First-principles data

1. TaNO [I41md], -1.5% biaxial strain in the (001) plane: optB88-vdW strain energy 6.844 meV atom⁻¹, average in-plane normal stress (+ tensile, − compressive) -5.492 GPa
2. InAl2N3 [#119], +0.5% equibiaxial strain in (001): PBEsol on HSE06 bands + SOC μn (directional avg., T = 300 K) 783.1 cm² V⁻¹ s⁻¹, directionally averaged electron mobility in the plane of the applied strain at T = 300 K 743.9 cm² V⁻¹ s⁻¹, mobility of electrons along the normal to the strained plane at T = 300 K 861.6 cm² V⁻¹ s⁻¹, direction-averaged hole drift mobility at 300 K 21.96 cm² V⁻¹ s⁻¹, average μh in the strain plane at 300 K 22.73 cm² V⁻¹ s⁻¹, hole mobility μh normal to the plane of strain at 300 K 20.44 cm² V⁻¹ s⁻¹
3. Ca4Pd4LiZn [#12]: r2SCAN meta-GGA average volume per atom 21.4 Å3/atom
4. In2Al2PAs3 [#8], cell parameters taken from Ga2Al2PAs3: GGA-PBEsol (remark: without LO-TO splitting) highest Γ-point phonon frequency 439 cm^-1